Calculated properties

ferroelectric orthorhombic hafnium dioxide, (Si$_\text{Hf}$ + N$_\text{O}$) complex, charge 0, spin 1/2, on the O site with 3 Hf at a mean 2.10 Å, about C1 symmetry, nucleus: O with 3 Hf at 2.01 to 2.16 Å, 2.88 Å from the atom with the most spin by hybrid DFT (HSE06) (remark: this charge is never the stable one; the electron may be partly the host's own) => ¹⁷O HFC principal value A$_{ii}$ (lowest in magnitude) -3.07 MHz, intermediate-magnitude principal value of the ¹⁷O hyperfine tensor -3.15 MHz, largest-magnitude principal value of the ¹⁷O hyperfine tensor -11.6 MHz, A$_{iso}$^core(¹⁷O) 2.09 MHz